Calculated properties

crystal, symmetry, case, functional, ideal shear strength [GPa], γ at τ_max [%]
Ti4MoC4, I4/m, "plane: (0 0 1), along: 1 0 0", r2SCAN, 24.8, 30